Crystal & System & Method & Remark & Result \\
\hline
dissociation step *CH$_{2}$C(C)C(C)CO → *CH$_{2}$C(C)CC + *CO on the (0001) facet of Ru & - & rev-vdW-DF2 & not checked against measurements & energy of reaction with all species adsorbed separately -0.51 eV \\
diamond (C) & C$_\text{i}$-H$_\text{i}$, charge state -1, Cs symmetry & PBEsol at r²SCAN's lattice & - & carbon–hydrogen bond distance in the defect center 1.029 Å \\